Computed values

Li3SrTa4O12 (Im-3, #204), copper replacing lithium, 1 out of 6 by PET-OMat-S (machine-learned potential) => ΔE_sub 3.54 eV
ScHfPd6 (P4/mmm, #123), cobalt replacing palladium (next to 8 Pd and 4 Sc), 1 out of 24 by DFT-HSE06 (remark: doubtful: it includes the strain energy of another functional's geometry) => ΔE_sub 0.99 eV
Ba2IrCu (R3m), Pt substituting for Cu, 1 in 7 by r2SCAN+SOC (remark: doubtful: it includes the strain energy of another functional's geometry) => ΔE_sub -1.16 eV
CaMg2Ir (Cmcm, #63), indium replacing magnesium, 1 out of 16 by optB88-vdW (remark: doubtful: it includes the strain energy of another functional's geometry) => ΔE_sub -0.24 eV
V7Ni (I4/mmm, #139), copper replacing nickel, 1 out of 4 by OFR2 (remark: doubtful: it includes the strain energy of another functional's geometry) => ΔE_sub 0.85 eV
BaPtGe3 (I4mm, #107), gallium replacing germanium (5-fold site), 1 out of 15 by mBEEF (remark: doubtful: it includes the strain energy of another functional's geometry) => ΔE_sub -0.06 eV
RuRhGa2 (P4/mmm, #123), gold replacing rhodium, 1 out of 8 by DFT-PBEsol => ΔE_sub 1.08 eV
YPt2Pd3 (C2/m, #12), iridium replacing platinum (next to 6 Pd and 6 Pt), 1 out of 12 by PET-OMat-S (machine-learned potential) => ΔE_sub 0.56 eV
delta′-NbN (P63/mmc), Zn substituting for Nb, 1 in 18 by PET-MAD-S 1.6 (machine-learned potential) => ΔE_sub 2.45 eV
Ti4ZnGeC2 (P-6m2, #187), boron replacing carbon, 1 out of 8 by r2SCAN+SOC (remark: doubtful: it includes the strain energy of another functional's geometry) => ΔE_sub 1.43 eV
infinite-layer CaCuO2, bismuth replacing calcium, 1 out of 8 by DFT-HSE06 => ΔE_sub 4.27 eV
GdH2O2Cl (P2_1/m, #11), zirconium replacing gadolinium, 1 out of 4 by PET-OMat-S (machine-learned potential) => ΔE_sub 1.71 eV
CaTi2O4-type magnesium aluminum oxide, tellurium replacing aluminum, 1 out of 12 by DFT-PBEsol => ΔE_sub 9.45 eV
PbTe3 (P4/nmm), Se substituting for Te (next to 6 Te), 1 in 24 by DFT-PBEsol (remark: doubtful) => ΔE_sub 0.12 eV
Hf6PdIn2 (P-62m), Sn substituting for In, 1 in 6 by r2SCAN+SOC (remark: doubtful: it includes the strain energy of another functional's geometry) => ΔE_sub -0.63 eV
PbCd4S3Se2 (C2/m, #12), zinc replacing cadmium (next to 3 S and 3 Se), 1 out of 12 by DFT (LDA) (remark: doubtful: it includes the strain energy of another functional's geometry) => ΔE_sub 0.16 eV